Calculated properties

Crystal & Space group & Method & Remark & ΔH_mix relative to Ag3AuSe2 (R32) and Ag3AuTe2 (R32) [meV/atom] \\
\hline
rhombohedral Ag6Au2Se3Te & R3, no. 146 & r2SCAN+D4 & doubtful: it includes the strain energy of another functional's geometry & 1.420 \\